Calculated properties

phonons alone in r2SCAN, at 300 K gives Ti4MoSe4 (space group I4/m) an electron λ_mfp (300 K, r2SCAN, any SOC correction applied) of 4.2 nm and a phonon contribution to the electrical resistivity at 300 K of 66.80 μΩ·cm.